Simulation summary

DFT (PBE) gives a neutral C vacancy (site 1 of 3) in Ge3Si2C3 (P3m1) (32-atom cell, from the pure elements) a formation energy of 0.23 eV.
DFT-LDA predicts that a 2D slab of SnGeCr2Te6 has a mean distance to the nearest neighbour of 2.630 Å, a height between the outermost atoms of 3.365 Å, a lattice constant a of 6.780 Å, a mean distance from Ge to its 4 nearest neighbours of 2.580 Å and a mean distance from Sn to its 4 nearest neighbours of 2.704 Å.
DFT (PBEsol) gives Zn3MoN4 (Pmn21) a calculated band gap of 2.12 eV.
r2SCAN meta-GGA predicts that Sn substituting for Ga in InGaAl2N4 (P-42m) (under +1% of biaxial strain in the (001) plane, 1 in 4) has a substitution energy of 2.82 eV.
r2SCAN meta-GGA gives the (100) surface of TiNbGeSi3 (C2) (8.4 Å film) a surface energy of 1.87 J/m2.
SCAN gives Ta3WN4 (P-6m2) a formation energy of -0.98 eV/atom.
DFT-LDA predicts that the trigonal Al2NP(11-20) surface (P3m1) (t_film = 3.5 Å) has a calculated smallest direct gap of 2.619 eV.
PET-MAD-S 1.6 (machine-learned potential) gives a 2D slab of monoclinic SnHfS2Se2 (Pm) (1-layer) (remark: doubtful: it includes the strain energy of another functional's geometry) a formation energy of -1.01 eV/atom.
Experiment gives In2O3 (Ia-3) an ionisation energy of 8.15 eV. DFT (PBE) predicts that the (10-11) surface of corundum-type In2O3 (R-3c) (9.2 Å film) has an ionization potential of 6.62 eV.
DFT (PBEsol) gives a 2D slab of Ge4Se3S a mean distance to the nearest neighbour of 2.465 Å, a height between the outermost atoms of 2.641 Å, a lattice constant a of 7.807 Å, a lattice constant b of 8.098 Å, a mean distance from Se to its 3 nearest neighbours of 2.614 Å and a mean distance from S to its 3 nearest neighbours of 2.466 Å.
r2SCAN meta-GGA gives a neutral cadmium-site vacancy (VCd) (next to 1 S and 3 Se) in trigonal Cd2SSe (P3m1) (supercell of 36 atoms) a calculated widest gap near the Fermi level of 1.342 eV and a calculated gap between filled and empty levels of 0.000 eV.
DFT (PBEsol) predicts that tetragonal Si3GeSn2 (I-4m2) has a lowest optical phonon at the zone centre (negative if imaginary) of 60.36 cm⁻¹.